Task: estimate the PBEsol result for wurtzite AlN doped with 6.25% B on the cation sites (stress-free, one quasi-random Al45B3N48 cell, uniform polarization reversal through the layered hexagonal structure) (remark: the same calculation in r2SCAN+rVV10 missed its lab check; real films switch at far lower fields).
Answer: E_c,int from the path's maximum slope, forward direction 30.0 MV/cm and backward-switching intrinsic E_c, from the steepest gradient of the energy–polarization path 30.0 MV/cm

Q: What does r2SCAN+rVV10 give for wurtzite AlN doped with 8.33% Gd on the cation sites ((0001) film at -3% biaxial strain, one quasi-random Al44Gd4N48 cell, uniform polarization reversal through the layered hexagonal structure) (remark: this method missed its lab check; real films switch at far lower fields)?
A: The E_c,int from the path's maximum slope, forward direction is 60.3 MV/cm and the backward-switching intrinsic E_c, from the steepest gradient of the energy–polarization path is 60.9 MV/cm.

Task: estimate the LDA result for In/Ta co-substituted Pca2₁ HfO2 (In on 6.25% of cation sites, Ta on 6.25% of cation sites) (stress-free, one quasi-random Hf28In2Ta2O64 cell, uniform polarization reversal with the polar and spacer layers swapping roles) (remark: the same calculation in r2SCAN+rVV10 missed its lab check; real films switch at far lower fields).
Answer: E_c,int from the path's maximum slope, forward direction 19.3 MV/cm and backward-switching intrinsic E_c, from the steepest gradient of the energy–polarization path 18.7 MV/cm

Q: What does LDA give for Hf0.5Zr0.5O2 (polar orthorhombic Pca2₁) doped with La on 6.25% of the cation sublattice and charge-balanced by vacancies on 1.56% of O sites ((001) film at -1% biaxial strain, one quasi-random Hf15Zr15La2O63 cell, uniform polarization reversal with the polar and spacer layers swapping roles) (remark: the same calculation in r2SCAN+rVV10 missed its lab check; real films switch at far lower fields)?
A: The E_c,int from the path's maximum slope, forward direction is 11.0 MV/cm and the backward-switching intrinsic E_c, from the steepest gradient of the energy–polarization path is 4.1 MV/cm.

Q: What does r2SCAN give for wurtzite GaN with Sr on 8.33% of the cation sites and Zr on 8.33% of the cation sites (stress-free, one quasi-random Ga40Sr4Zr4N48 cell, uniform polarization reversal through the layered hexagonal structure) (remark: the same calculation in r2SCAN+rVV10 missed its lab check; real films switch at far lower fields)?
A: The E_c,int from the path's maximum slope, forward direction is 33.3 MV/cm and the backward-switching intrinsic E_c, from the steepest gradient of the energy–polarization path is 30.0 MV/cm.

Q: What does r2SCAN+rVV10 give for Sc-doped wurtzite AlN (25% of cations replaced), dopants in full columns along [0001] (stress-free, Al36Sc12N48 cell, uniform polarization reversal through the layered hexagonal structure) (remark: this method missed its lab check; real films switch at far lower fields)?
A: The E_c,int from the path's maximum slope, forward direction is 20.1 MV/cm and the backward-switching intrinsic E_c, from the steepest gradient of the energy–polarization path is 20.1 MV/cm.

Task: estimate the r2SCAN+rVV10 result for polar Pca2₁ ZrO2 with cation-site Ga and anion-site F fractions of 3.12% and 1.56% respectively (stress-free, one quasi-random Zr31GaO63F cell, uniform polarization reversal through the tetragonal structure) (remark: this method missed its lab check; real films switch at far lower fields).
Answer: E_c,int from the path's maximum slope, forward direction 9.0 MV/cm and backward-switching intrinsic E_c, from the steepest gradient of the energy–polarization path 7.7 MV/cm

Q: What does r2SCAN+rVV10 give for HfO2 (polar orthorhombic Pca2₁) doped with Er on 6.25% of the cation sublattice and charge-balanced by vacancies on 1.56% of O sites (stress-free, one quasi-random Hf30Er2O63 cell, uniform polarization reversal with the polar and spacer layers swapping roles) (remark: this method missed its lab check; another path to the same state is lower; real films switch at far lower fields)?
A: The E_c,int from the path's maximum slope, forward direction is 17.6 MV/cm and the backward-switching intrinsic E_c, from the steepest gradient of the energy–polarization path is 15.3 MV/cm.

Q: What does r2SCAN+rVV10 give for Pca2₁ HfO2 ((001) film at +3% biaxial strain, uniform polarization reversal with oxygen crossing the cation planes, through Pbcm) (remark: this method missed its lab check; real films switch at far lower fields)?
A: The E_c,int from the path's maximum slope, forward direction is 16.4 MV/cm and the backward-switching intrinsic E_c, from the steepest gradient of the energy–polarization path is 16.4 MV/cm.

Task: estimate the PBEsol result for ZrO2 (polar orthorhombic Pca2₁) doped with Sb on 18.8% of the cation sublattice and charge-balanced by vacancies on 4.69% of O sites (stress-free, one quasi-random Zr26Sb6O61 cell, uniform polarization reversal with oxygen crossing the cation planes, through Pbcm) (remark: the same calculation in r2SCAN+rVV10 missed its lab check; real films switch at far lower fields).
Answer: E_c,int from the path's maximum slope, forward direction 16.9 MV/cm and backward-switching intrinsic E_c, from the steepest gradient of the energy–polarization path 10.5 MV/cm

Q: What does PBEsol give for wurtzite GaN doped with 8.33% Gd on the cation sites (stress-free, one quasi-random Ga44Gd4N48 cell, uniform polarization reversal through the layered hexagonal structure) (remark: the same calculation in r2SCAN+rVV10 missed its lab check; real films switch at far lower fields)?
A: The E_c,int from the path's maximum slope, forward direction is 34.9 MV/cm and the backward-switching intrinsic E_c, from the steepest gradient of the energy–polarization path is 34.9 MV/cm.

Q: What does r2SCAN+rVV10 give for wurtzite AlN doped with 4.17% Yb on the cation sites (stress-free, one quasi-random Al46Yb2N48 cell, uniform polarization reversal through the layered hexagonal structure) (remark: this method missed its lab check; real films switch at far lower fields)?
A: The E_c,int from the path's maximum slope, forward direction is 30.0 MV/cm and the backward-switching intrinsic E_c, from the steepest gradient of the energy–polarization path is 30.0 MV/cm.

Q: What does LDA give for wurtzite Al0.75Sc0.25N doped with 16.7% Y on the cation sites ((0001) film at +2% biaxial strain, one quasi-random Al28Sc12Y8N48 cell, uniform polarization reversal through the layered hexagonal structure) (remark: the same calculation in r2SCAN+rVV10 missed its lab check; real films switch at far lower fields)?
A: The E_c,int from the path's maximum slope, forward direction is 11.5 MV/cm and the backward-switching intrinsic E_c, from the steepest gradient of the energy–polarization path is 12.0 MV/cm.

Q: What does LDA give for wurtzite GaN doped with 50% Sc on the cation sites ((0001) film at +3% biaxial strain, one quasi-random Ga24Sc24N48 cell, uniform polarization reversal through the layered hexagonal structure) (remark: the same calculation in r2SCAN+rVV10 missed its lab check; real films switch at far lower fields)?
A: The E_c,int from the path's maximum slope, forward direction is 6.4 MV/cm and the backward-switching intrinsic E_c, from the steepest gradient of the energy–polarization path is 6.2 MV/cm.

Task: estimate the r2SCAN result for Ce-doped polar orthorhombic Hf0.5Zr0.5O2 (Pca2₁) with Ce on 3.12% of cation sites (stress-free, one quasi-random Zr16Hf15CeO64 cell, uniform polarization reversal with oxygen crossing the cation planes, through Pbcm) (remark: the same calculation in r2SCAN+rVV10 missed its lab check; real films switch at far lower fields).
Answer: E_c,int from the path's maximum slope, forward direction 16.0 MV/cm and backward-switching intrinsic E_c, from the steepest gradient of the energy–polarization path 16.0 MV/cm

Task: estimate the r2SCAN+rVV10 result for Ge-doped polar orthorhombic Hf0.5Zr0.5O2 (Pca2₁) with Ge on 9.38% of cation sites (stress-free, one quasi-random Zr15Hf14Ge3O64 cell, uniform polarization reversal through the tetragonal structure) (remark: this method missed its lab check; real films switch at far lower fields).
Answer: E_c,int from the path's maximum slope, forward direction 10.5 MV/cm and backward-switching intrinsic E_c, from the steepest gradient of the energy–polarization path 7.3 MV/cm

Q: What does r2SCAN give for the ferroelectric orthorhombic phase of HfO2 with 50% Zr on cation sites, the dopants filling neighbouring cation layers perpendicular to [100] one after another (stress-free, Hf16Zr16O64 cell, uniform polarization reversal with the polar and spacer layers swapping roles) (remark: the same calculation in r2SCAN+rVV10 missed its lab check; another path to the same state is lower; real films switch at far lower fields)?
A: The E_c,int from the path's maximum slope, forward direction is 13.9 MV/cm and the backward-switching intrinsic E_c, from the steepest gradient of the energy–polarization path is 13.9 MV/cm.

Task: estimate the r2SCAN+rVV10 result for polar orthorhombic (Pca21) ZrO2 with Mg on 3.12% of the cation sites and compensating vacancies on 1.56% of the O sites ((001) film at +3% biaxial strain, one quasi-random Zr31MgO63 cell, uniform polarization reversal with oxygen crossing the cation planes, through Pbcm) (remark: this method missed its lab check; real films switch at far lower fields).
Answer: E_c,int from the path's maximum slope, forward direction 13.4 MV/cm and backward-switching intrinsic E_c, from the steepest gradient of the energy–polarization path 13.4 MV/cm

Task: estimate the PBEsol result for polar orthorhombic (Pca21) ZrO2 with uncompensated vacancies on 1.56% of the O sites (stress-free, Zr32O63 cell, uniform polarization reversal with oxygen crossing the cation planes, through Pbcm) (remark: the same calculation in r2SCAN+rVV10 missed its lab check; real films switch at far lower fields).
Answer: E_c,int from the path's maximum slope, forward direction 13.8 MV/cm and backward-switching intrinsic E_c, from the steepest gradient of the energy–polarization path 13.9 MV/cm

Task: estimate the PBEsol result for Ga/Ta co-substituted Pca2₁ ZrO2 (Ga on 6.25% of cation sites, Ta on 6.25% of cation sites) (stress-free, one quasi-random Zr28Ga2Ta2O64 cell, uniform polarization reversal through the tetragonal structure) (remark: the same calculation in r2SCAN+rVV10 missed its lab check; real films switch at far lower fields).
Answer: E_c,int from the path's maximum slope, forward direction 5.3 MV/cm and backward-switching intrinsic E_c, from the steepest gradient of the energy–polarization path 7.5 MV/cm

Task: estimate the LDA result for polar orthorhombic (Pca21) HfO2 with Ti on 6.25% of the cation sites ((111) film at +3% biaxial strain, one quasi-random Hf30Ti2O64 cell, uniform polarization reversal through the tetragonal structure) (remark: the same calculation in r2SCAN+rVV10 missed its lab check; real films switch at far lower fields).
Answer: E_c,int from the path's maximum slope, forward direction 14.0 MV/cm and backward-switching intrinsic E_c, from the steepest gradient of the energy–polarization path 9.6 MV/cm

Task: estimate the r2SCAN+rVV10 result for wurtzite AlN doped with 45.8% Sc on the cation sites (stress-free, one quasi-random Al26Sc22N48 cell, uniform polarization reversal through the layered hexagonal structure) (remark: this method missed its lab check; real films switch at far lower fields).
Answer: E_c,int from the path's maximum slope, forward direction 5.0 MV/cm and backward-switching intrinsic E_c, from the steepest gradient of the energy–polarization path 5.7 MV/cm

Task: estimate the PBEsol result for Ti-doped polar orthorhombic ZrO2 (Pca2₁) with Ti on 6.25% of cation sites ((001) film at +3% biaxial strain, one quasi-random Zr30Ti2O64 cell, uniform polarization reversal with oxygen crossing the cation planes, through Pbcm) (remark: the same calculation in r2SCAN+rVV10 missed its lab check; real films switch at far lower fields).
Answer: E_c,int from the path's maximum slope, forward direction 14.1 MV/cm and backward-switching intrinsic E_c, from the steepest gradient of the energy–polarization path 14.1 MV/cm

Q: What does r2SCAN+rVV10 give for Si-doped polar orthorhombic HfO2 (Pca2₁) with Si on 6.25% of cation sites ((111) film at -1% biaxial strain, one quasi-random Hf30Si2O64 cell, uniform polarization reversal with the polar and spacer layers swapping roles) (remark: this method missed its lab check; another path to the same state is lower; real films switch at far lower fields)?
A: The E_c,int from the path's maximum slope, forward direction is 8.9 MV/cm and the backward-switching intrinsic E_c, from the steepest gradient of the energy–polarization path is 8.9 MV/cm.

Task: estimate the PBEsol result for HfO2 (polar orthorhombic Pca2₁) doped with Ca on 3.12% of the cation sublattice and charge-balanced by vacancies on 1.56% of O sites ((001) film at 0% biaxial strain, one quasi-random Hf31CaO63 cell, uniform polarization reversal through the tetragonal structure) (remark: the same calculation in r2SCAN+rVV10 missed its lab check; real films switch at far lower fields).
Answer: E_c,int from the path's maximum slope, forward direction 14.4 MV/cm and backward-switching intrinsic E_c, from the steepest gradient of the energy–polarization path 11.6 MV/cm

Q: What does PBEsol give for Hf0.5Zr0.5O2 (polar orthorhombic Pca2₁) doped with Gd on 12.5% of the cation sublattice and charge-balanced by vacancies on 3.12% of O sites (stress-free, one quasi-random Hf14Zr14Gd4O62 cell, uniform polarization reversal with oxygen crossing the cation planes, through Pbcm) (remark: the same calculation in r2SCAN+rVV10 missed its lab check; real films switch at far lower fields)?
A: The E_c,int from the path's maximum slope, forward direction is 21.4 MV/cm and the backward-switching intrinsic E_c, from the steepest gradient of the energy–polarization path is 28.0 MV/cm.

Task: estimate the LDA result for Hf0.5Zr0.5O2 (polar orthorhombic Pca2₁) doped with Y on 6.25% of the cation sublattice and charge-balanced by vacancies on 1.56% of O sites ((001) film at -2% biaxial strain, one quasi-random Hf15Zr15Y2O63 cell, uniform polarization reversal through the tetragonal structure) (remark: the same calculation in r2SCAN+rVV10 missed its lab check; real films switch at far lower fields).
Answer: E_c,int from the path's maximum slope, forward direction 8.6 MV/cm and backward-switching intrinsic E_c, from the steepest gradient of the energy–polarization path 7.8 MV/cm

Task: estimate the r2SCAN+rVV10 result for La/W co-substituted Pca2₁ HfO2 (La on 12.5% of cation sites, W on 6.25% of cation sites) (stress-free, one quasi-random Hf26La4W2O64 cell, uniform polarization reversal with the polar and spacer layers swapping roles) (remark: this method missed its lab check; another path to the same state is lower; real films switch at far lower fields).
Answer: E_c,int from the path's maximum slope, forward direction 11.2 MV/cm and backward-switching intrinsic E_c, from the steepest gradient of the energy–polarization path 7.4 MV/cm

Q: What does r2SCAN+rVV10 give for wurtzite AlN doped with 4.17% Lu on the cation sites (stress-free, one quasi-random Al46Lu2N48 cell, uniform polarization reversal through the layered hexagonal structure) (remark: this method missed its lab check; real films switch at far lower fields)?
A: The E_c,int from the path's maximum slope, forward direction is 29.9 MV/cm and the backward-switching intrinsic E_c, from the steepest gradient of the energy–polarization path is 30.0 MV/cm.

Q: What does PBEsol give for wurtzite AlN doped with 16.7% Y on the cation sites ((0001) film at +2% biaxial strain, one quasi-random Al40Y8N48 cell, uniform polarization reversal through the layered hexagonal structure) (remark: the same calculation in r2SCAN+rVV10 missed its lab check; real films switch at far lower fields)?
A: The E_c,int from the path's maximum slope, forward direction is 22.4 MV/cm and the backward-switching intrinsic E_c, from the steepest gradient of the energy–polarization path is 22.4 MV/cm.

Q: What does LDA give for Hf0.5Zr0.5O2 (polar orthorhombic Pca2₁) doped with Ga on 6.25% of the cation sublattice and charge-balanced by vacancies on 1.56% of O sites ((111) film at +2% biaxial strain, one quasi-random Hf15Zr15Ga2O63 cell, uniform polarization reversal with oxygen crossing the cation planes, through Pbcm) (remark: the same calculation in r2SCAN+rVV10 missed its lab check; real films switch at far lower fields)?
A: The E_c,int from the path's maximum slope, forward direction is 16.9 MV/cm and the backward-switching intrinsic E_c, from the steepest gradient of the energy–polarization path is 17.3 MV/cm.

Task: estimate the r2SCAN+rVV10 result for Hf0.5Zr0.5O2 (polar orthorhombic Pca2₁) doped with Yb on 12.5% of the cation sublattice and charge-balanced by vacancies on 3.12% of O sites (stress-free, one quasi-random Hf14Zr14Yb4O62 cell, uniform polarization reversal with the polar and spacer layers swapping roles) (remark: this method missed its lab check; real films switch at far lower fields).
Answer: E_c,int from the path's maximum slope, forward direction 6.3 MV/cm and backward-switching intrinsic E_c, from the steepest gradient of the energy–polarization path 2.8 MV/cm